DFT results

* Nb₂MoRu₄Ag (space group P4/mmm), -2% (001) biaxial strain: optB88-vdW near-Fermi-level density of states (DOS, window half-width ≈ 0.2 eV) 0.847 states/eV per atom
* HfMo₆P₄ (space group P6̄m2), P = 3 GPa: HSE06 hybrid DFT calculated electronic band gap 0.00 eV